First-principles data

formula & space group & theory & result \\
\hline
VP2O7 & P21 & r²SCAN+U & electric field gradient V$_{zz}$ at V 8.27 ×10²¹ V/m²; EFG asymmetry (V) 0.19; unsigned quadrupole coupling constant (QCC) of V 10.4 MHz; highest pure quadrupole resonance frequency of vanadium 2.22 MHz \\
V$_4$MoSb$_4$ & No. 87 & r²SCAN & electric field gradient V$_{zz}$ at V 1.85 ×10²¹ V/m²; EFG asymmetry (V) 0.95; unsigned quadrupole coupling constant (QCC) of V 2.32 MHz; highest pure quadrupole resonance frequency of vanadium 0.449 MHz; electric field gradient V$_{zz}$ at Mo -5.34 ×10²¹ V/m²; EFG asymmetry (Mo) 0.00 \\
Ca$_2$NiAsN & No. 123 & r²SCAN & electric field gradient V$_{zz}$ at Ca -2.69 ×10²¹ V/m²; EFG asymmetry (Ca) 0.77; unsigned quadrupole coupling constant (QCC) of Ca 2.66 MHz; highest pure quadrupole resonance frequency of calcium 0.533 MHz; electric field gradient V$_{zz}$ at Ni -2.78 ×10²¹ V/m²; EFG asymmetry (Ni) 0.00 \\
Ca3CuAl3Si2 & P-62m & r²SCAN & electric field gradient V$_{zz}$ at Ca -0.81 ×10²¹ V/m²; EFG asymmetry (Ca) 0.82; unsigned quadrupole coupling constant (QCC) of Ca 0.795 MHz; highest pure quadrupole resonance frequency of calcium 0.158 MHz; electric field gradient V$_{zz}$ at Cu 1.69 ×10²¹ V/m²; EFG asymmetry (Cu) 0.00 \\